DFT results

At the r²SCAN+rVV10 level, antimony-121 Mössbauer spectra of rhombohedral NpNa<sub>4</sub>Sb<sub>3</sub>Te<sub>8</sub> (R-3m, no. 166) shows a Sb isomer shift relative to InSb of -7.22 mm/s, a Sb Mössbauer quadrupole coupling constant e²qQ of -1.02 mm/s and a V<sub>zz</sub> at the Sb nucleus of 2.34 ×10²¹ V/m².